First-principles data

compound, space group, system, functional, remark, result
Os2Al3, I4/mmm, "free-standing 0.66 nm thick (110) film, 3 atomic layers, 300 K, current along [1-1-1]", RPBE on rescaled r2SCAN geometries, not checked against measurements, ballistic conductance per unit width at E − EF = -0.2 eV 5.26 G₀/nm; ballistic conductance per unit width at E − EF = -0.1 eV 5.52 G₀/nm; ballistic conductance per unit width at E − EF = +0.1 eV 4.90 G₀/nm; ballistic conductance per unit width at E − EF = +0.2 eV 4.31 G₀/nm
amorphous Si3N4 surface carrying 4.3 × 10¹⁴ NH2/cm² and 4.3 × 10¹⁴ NH/cm², -, "band of the bend of NH bonded to two Si (mixed with the antisymmetric Si-N stretch of NH bonded to two Si; the 2nd highest in wavenumber of 3 such; 3 modes per cell), 1.2 nm² supercell", GGA-PBEsol, "not checked against measurements; one small patch, and a learned potential made the glass", "infrared intensity I⊥ (per cell, field perpendicular to the surface plane) 28 km/mol"
the gas-phase protolysis SiHI2N(CH3)2 + HI → SiI3N(CH3)2 + H2, -, -, transition-state theory with Eckart tunneling on r2SCAN-D4//ωB97X-D3(BJ), the same calculation in ωB97M-V missed its lab check on rates, log10 of the high-pressure-limit rate constant (cm³ molecule⁻¹ s⁻¹) at 100 °C -32.0; log10 of the high-pressure-limit rate constant (cm³ molecule⁻¹ s⁻¹) at 200 °C -28.2; log10 of the high-pressure-limit rate constant (cm³ molecule⁻¹ s⁻¹) at 300 °C -25.7; log10 of the high-pressure-limit rate constant (cm³ molecule⁻¹ s⁻¹) at 400 °C -23.9
restructured clean m-ZrO2(001) after substituting 2 F for each of 5.6 O atoms per nm², -, "reaction O(surface) + F2(g) → 2 F(surface) + 1/2 O2(g), surface unit cell of 1.07 nm²", RPBE//r2SCAN+rVV10, not checked against measurements, "cumulative average reaction energy up to this coverage, starting from zero -4.77 eV"